Calculated properties

Task: estimate the PBE0 result for MnPt [P4/mmm].
Answer: spin magnetic moment μS on the manganese atom 4.31 μB
Experimentally, it has an ordered moment of 4.3 μB (for Mn, atomically ordered).